Calculations on Ge4 Ni1 Pt4 Ru1 (space group Amm2) with HSE06 hybrid DFT yield a ΔHf of -0.46 eV atom⁻¹.
Calculations on In1 Sc1 Si2 (space group P-3m1) with RPA@r2SCAN yield a ΔHf of -0.11 eV atom⁻¹.
With r2SCAN meta-GGA, we obtain for Al3 As3 Ga5 P5 (space group Pm) a ΔHf of -0.36 eV atom⁻¹.
Calculations on C3H5NTe2 (space group P-1) with r2SCAN+rVV10 (remark: doubtful: it includes the strain energy of another functional's geometry) yield a ΔHf of 0.09 eV atom⁻¹.
With DFT (PBEsol), we obtain for Ca1 Sn4 Tl1 (space group Immm) a ΔHf of -0.28 eV atom⁻¹.
Calculations on Hg1 S1 Te1 Zn1 (space group R3m) with optB88-vdW yield a ΔHf of -0.40 eV atom⁻¹.
With r2SCAN meta-GGA, we obtain for BaWO3 (space group Pm-3m) a ΔHf of -2.59 eV atom⁻¹.
With DFT (PBEsol), we obtain for Na2ZnMnCl6 (space group R3) a ΔHf of -1.36 eV atom⁻¹.